According to PBEsol, MgZn<sub>2</sub>S<sub>2</sub>Se [P3m1, #156] (under biaxial strain of +0.5% in the (0001) plane) has an energy relative to the unstrained cell of 0.340 meV/atom and a mean in-plane stress, positive in tension of 0.621 GPa.
At the optPBE-vdW level, MgZnO<sub>2</sub> [Pmn2<sub>1</sub>, #31] (under biaxial strain of +1.6% in the (001) plane) shows an energy relative to the unstrained cell of 2.765 meV/atom and a mean in-plane stress, positive in tension of 2.172 GPa.
At the r2SCAN level, Mg<sub>2</sub>LaHgP<sub>3</sub> [P6<sub>3</sub>/mmc, #194] (uniaxially strained by +2.4% along [11-20], zero transverse strain) shows an energy relative to the unstrained cell of 4.981 meV/atom and a uniaxial stress, positive in tension of 2.820 GPa.
According to Stillinger-Weber (force field), HgZn4STe4 [R3m] (+1% uniaxial strain along [1-100], other dimensions held) has an energy relative to the unstrained cell of 0.734 meV/atom and a uniaxial stress, positive in tension of 0.843 GPa.
At the PET-MAD-S 1.6 (machine-learned potential) level, AlN [P4<sub>2</sub>/mnm, #136] (+1.5% uniaxial deformation along [110]) shows an energy relative to the unstrained cell of 2.196 meV/atom and a uniaxial stress, positive in tension of 4.379 GPa.
According to PBEsol, ZnSiN2 [R3m] (+6.75% shear strain between [1-100] and [0001]) has an energy relative to the unstrained cell of 11.05 meV/atom and a shear stress of 4.963 GPa.
According to PET-MAD-S 1.6+D3(BJ) (machine-learned potential), LaScTa2O8 [C2] (-2% (100) biaxial strain) has an energy relative to the unstrained cell of 9.395 meV/atom and a mean in-plane stress, positive in tension of -6.384 GPa.
According to HISS, Al<sub>3</sub>N<sub>2</sub>P [P3m1, #156] (under +3% shear between [0001] and [11-20]) has an energy relative to the unstrained cell of 2.728 meV/atom and a shear stress of 2.228 GPa.
At the PBEsol level, RbMg<sub>4</sub>P<sub>2</sub>As [P4/mmm, #123] (+3.6% uniaxial deformation along [100]) shows an energy relative to the unstrained cell of 7.854 meV/atom and a uniaxial stress, positive in tension of 2.826 GPa.
According to MACE-MPA-0+D3(BJ) (machine-learned potential), SnGeO4 [I-4m2] (-1.6% biaxial strain in the (001) plane) has an energy relative to the unstrained cell of 4.662 meV/atom and a mean in-plane stress, positive in tension of -3.788 GPa.
At the r2SCAN level, β′-MoO<sub>3</sub> (under biaxial strain of +1% in the (001) plane) shows an energy relative to the unstrained cell of 1.352 meV/atom and a mean in-plane stress, positive in tension of 1.157 GPa.
According to r2SCAN, zircon-type LuVO<sub>4</sub> [I4<sub>1</sub>/amd, #141] (under biaxial strain of +0.8% in the (001) plane) has an energy relative to the unstrained cell of 1.374 meV/atom and a mean in-plane stress, positive in tension of 2.117 GPa.